Calculated properties

1. α-cristobalite SiO₂(101) with a surface NH₂ density of 4.9 nm⁻², reaction aniline → NHPh* + H* (by N-H scission, opening one of the surface's Si-O bonds), surface cell area 1.63 nm²: rev-vdW-DF2//r2SCAN+rVV10 (remark: r2SCAN+rVV10 missed its lab check on barriers; the slab has a lower form; the surface is metastable, as it has a lower form) activation barrier (from the adsorbed state) 2.12 eV, transition-state energy (relative to the separated reactants) 1.46 eV
2. Ne–Tc pair (neutral atoms, isolated), lowest state identified, spin-unrestricted SCF: scalar-relativistic r2SCAN net number of unpaired spins (1.1 Å apart) 1, net number of unpaired spins (1.2 Å apart) 3, net number of unpaired spins (1.3 Å apart) 3, net number of unpaired spins (1.4 Å apart) 3, net number of unpaired spins (1.5 Å apart) 3, net number of unpaired spins (1.6 Å apart) 3
3. NHNH/Cu(111) adsorption system: detailed balance with unit sticking on rev-vdW-DF2 (remark: this method missed its lab check on binding energies) log10 of the desorption rate constant in s⁻¹ (200 °C) 7.1, log10 of the desorption rate constant in s⁻¹ (300 °C) 8.8, log10 of the desorption rate constant in s⁻¹ (400 °C) 9.9
4. the reaction AlH3Cl* → AlH2Cl* + H* on Al-terminated Al3Ta(110): RPBE//rev-vdW-DF2 (remark: this method puts whole depositions too far uphill) reaction energy (each species adsorbed separately) 0.02 eV
5. one P atom replacing one Al atom 2.9 Å under the Al-terminated (100) face of NiAl: BEEF-vdW on rescaled rev-vdW-DF2 geometries (remark: the same calculation in rev-vdW-DF2 missed its lab check on pure metals; reference state: run without spin, though it may be magnetic) segregation energy (from the like site 5.7 Å deep, negative if this site is favored) 0.10 eV
6. Ni₂Si (0 1 2) (Pnma, orthorhombic), outer planes as cut: Ni/Ni/Ni/Ni at depths of 0.0/0.1/0.5/0.6 Å, axes: 5.0 × 3.7 × 7.0 Å: r2SCAN+rVV10//rev-vdW-DF2 (remark: not checked against measurements) surface energy (at mid-range chemical potentials) 2.91 J/m²
7. CH₃NH* fragmentation step giving CH₃* + NH* on an W(110) slab: RPBE//rev-vdW-DF2 activation barrier from the adsorbed reactant 1.36 eV
8. wurtzite AlN alloyed with Ca and Ti at 8.33% and 8.33% of the cation sites, respectively, zero pressure, one Al₄₀Ca₄Ti₄N₄₈ SQS: r2SCAN+rVV10 volume per cation site 21.98 Å³, c/a ratio 1.579, mean internal parameter u 0.3855
9. regular Si–O bond near the interface between amorphous InGaZnO₄ and amorphous SiO₂ on top of it, 0.1 Å into the amorphous InGaZnO4 from interface 2, total charge 0, reaction: Si-O + H2 → Si-H + H-O: HSE06 (remark: one path at one site in one model; an end point may not be fully relaxed; the path dips below its start; the path dips below its end; the products have a lower arrangement; not checked against measurements) reaction energy (final less initial state) 1.27 eV
10. wurtzite AlN (P6₃mc, hexagonal), complex formed by a Si-for-Al substitution and an O-for-N substitution, q = 0: r2SCAN (remark: such values missed their lab check, which had only other elements) initial-state Al 2p binding-energy shift from the perfect crystal (one atom 2.1 Å from the defect's centre) 0.22 eV, initial-state Al 2p binding-energy shift from the perfect crystal (one atom 2.2 Å from the defect's centre) 0.21 eV, initial-state Al 2p binding-energy shift from the perfect crystal (one atom 2.3 Å from the defect's centre) 0.04 eV, initial-state Al 2p binding-energy shift from the perfect crystal (one atom 2.9 Å from the defect's centre) 0.22 eV, initial-state Al 2p binding-energy shift from the perfect crystal (one atom 3.3 Å from the defect's centre) 0.22 eV, initial-state Al 2p binding-energy shift from the perfect crystal (mean over 3 atoms 4.1 Å from the defect's centre) -0.06 eV
11. Mo(110) surface with a 1/2 ML (2×1) oxygen overlayer in threefold sites, surface Mo atom (bonded to O and 10 Mo, and to F of the adsorbate; 1.1 Å below the adsorbate-free surface's top heavy atom) beside intact adsorbed BF3, surface coverage 0.89 nm⁻²: PBEsol ΔSCF on r2SCAN+rVV10 geometries (remark: its lab check passed, but had no case like this) core-level Mo 3d5/2 binding energy (from the Fermi level, calibrated to one measured line) 228.07 eV, core-level Mo 3d5/2 binding-energy shift (relative to the substrate's own line) 0.18 eV
12. H at an interstitial site in a-InGaZnO₄, 168-atom model no. 1: DD-PBE0 (remark: a learned potential made the glass; the activation energy is too high, to judge by measurements; the highest saddle's energy is only estimated) long-range migration barrier from the deepest site (charge +1) 1.49 eV